Compound  Space group  Method  Electron band mass [m_0]
tetragonal La2Hf2O5Se2  I4/mmm, tetragonal  r²SCAN  0.61